First-principles data

When Te-site Bi (Bi_Te) (site 4 of 4) in Pb7SSe2Te4 (space group P1) (1/8 substitution) is calculated with PBEsol, the lattice constant a is 4.415 Å, the lattice constant b is 9.897 Å, the lattice constant c is 10.85 Å, the mean distance from the doped site to its 6 nearest neighbours is 3.172 Å and the change in volume per atom is -0.357 %.
We ran r2SCAN+SOC on SnGe2 (space group Pmm2) and found that its density of states within about 0.4 eV of the Fermi level is 0.065 states/eV per atom.